Calculated properties

tetragonal NiAl2O4 (nickel(II) aluminate) (No. 141), rhodium substitutional on nickel (Rh_Ni), 1 in every 4 substituted by r2SCAN meta-GGA (remark: doubtful: the run may have ended in a false, metastable or unconverged electronic or spin state) -> electronic density of states near the Fermi level (within about 0.4 eV) 0.105 states/eV per atom
rhombohedral CdK2Cs2As2 (No. 166) by DFT-LDA -> atomic volume 39 Å^3/atom
tetragonal InRu3Sc4 (No. 123), neutral indium vacancy defect (Vac_In), periodic cell with 32 atoms by DFT (PBEsol) -> electronic density of states near the Fermi level (within about 0.4 eV) 0.569 states/eV per atom
orthorhombic AgRbO2 (No. 47), fluorine substitutional on oxygen (F_O), 1 in every 16 substituted by SevenNet-0 (machine-learned potential) -> substitutional energy -1.8 eV
rhombohedral Nb2TaHfC4 (No. 160) by r2SCAN meta-GGA -> enthalpy of formation -0.8 eV per atom
trigonal Nb2TaN3 (No. 164), bismuth substitutional on niobium (Bi_Nb) (site 1 of 2), 1 in every 16 substituted by DFT (PBEsol) -> electronic density of states near the Fermi level (within about 0.4 eV) 0.239 states/eV per atom
orthorhombic Ga2Hf5Sb (No. 69), arsenic substitutional on antimony (As_Sb), 1 in every 4 substituted by OFR2 (remark: doubtful: it includes the strain energy of another functional's geometry) -> substitutional energy -0.6 eV
orthorhombic Ga2Nb3Ta (No. 38) by r2SCAN meta-GGA -> atomic volume 17 Å^3/atom
tetragonal Cd4Pt2Sr (No. 136), nickel substitutional on platinum (Ni_Pt), 1 in every 8 substituted by r²SCAN+rVV10 -> electronic density of states near the Fermi level (within about 0.4 eV) 0.367 states/eV per atom
hexagonal Al2GaLa2Ge (No. 187) by TM -> electronic density of states near the Fermi level (within about 0.2 eV) 0.432 states/eV per atom
Mg3Nb6O11 (P-3m1), Ag substituting for Nb, 1 in 12 by GAM -> calculated HOMO-LUMO energy gap ΔEHL 0.103 eV
RhClI2 (C2/m), sheet, 2 layers by r²SCAN+D3(BJ) -> E_vac − E_VBM 5.9 eV
triclinic Sr8SiGe3O16 (No. 1) by SevenNet-0+D3(BJ) (machine-learned potential) -> compression modulus 83 GPa
monoclinic Ba6SSe5 (No. 12), chlorine substitutional on selenium (Cl_Se) (site 2 of 3), 1 in every 20 substituted by r2SCAN meta-GGA -> substitutional energy 0.1 eV
ScInN2 (Pmmm), neutral N vacancy (next to 6 In), 24-atom cell by HSE06 hybrid DFT -> calculated largest energy gap near the Fermi level 0.733 eV, calculated HOMO-LUMO energy gap ΔEHL 0.000 eV
tetragonal Pd4P(001) (No. 88), 5.6 Å thick film by DFT (PBEsol) -> work function φ 4.8 eV